Computed values

Within r²SCAN, Ni2ZnO4 (#88) is found to have a density of states within about 0.4 eV of the Fermi level of 0.351 states/eV per atom, a spin polarisation near the Fermi level of 99.97 % and a largest spin moment on one atom of 0.908 μB.